DFT results

According to hybrid DFT (HSE06), a V_Ni× center in Ba₂NiO₄ in I4/mmm (35 atoms per supercell, pure elements as reference) (remark: doubtful: it includes the strain energy of another functional's geometry) has an E_form of 3.96 eV.

According to rev-vdW-DF2, a Hᵢ× center in Hf₂ZrRhAu₂Al₃ in Amm2 (36 atoms per supercell, pure elements as reference) (remark: doubtful: it includes the strain energy of another functional's geometry) has an E_form of 0.13 eV.

At the PET-OMat-S (machine-learned potential) level, a V_Ca× center in CaAg₅In in I4̄m2 (28 atoms per supercell, pure elements as reference) shows an E_form of 2.14 eV.

According to DFT (r2SCAN), a V_Cu× center (site 3 of 4) in Mg₃YCu₈ in P1 (36 atoms per supercell, pure elements as reference) has an E_form of 1.22 eV.

At the DFT (r2SCAN) level, a V_Ni× center (site 2 of 2) in FeRhNi₆ in P6̄m2 (24 atoms per supercell, pure elements as reference) shows an E_form of 1.47 eV.

According to DFT (LDA), a neutral Pd vacancy (next to 4 Mg, 6 Pd and 4 Sc) in Mg2ScPd3 in P4/mmm (24-atom cell, from the pure elements) (remark: doubtful: it includes the strain energy of another functional's geometry) has an E_form of 2.12 eV.

At the hybrid DFT (HSE06) level, a V_In× center (site 3 of 4) in In₇NP₆ in Imm2 (28 atoms per supercell, pure elements as reference) (remark: doubtful: it includes the strain energy of another functional's geometry) shows an E_form of 5.06 eV.

According to PET-MAD-S 1.6 (machine-learned potential), a Cu_S× center in LaCu₂Bi₂S₂O₄ in I4/mmm (33 atoms per supercell, pure elements as reference) (remark: doubtful: it includes the strain energy of another functional's geometry) has an E_form of 2.18 eV.